* B1 NaF, -0.75% biaxial strain parallel to (111): LDA energy relative to the unstrained cell 0.380 meV/atom, mean in-plane stress, positive in tension -0.741 GPa
* trigonal CuIn₂ (#164), at 1 gigapascals: PET-MAD-S 1.6 (machine-learned potential) volume 19.9 Å³ per atom
* hexagonal TaVC₂ (#187), at 3 gigapascals: PBE volume 10.0 Å³ per atom
* trigonal GaAlBN₃ (#156): rev-vdW-DF2 calculated band gap 0.49 eV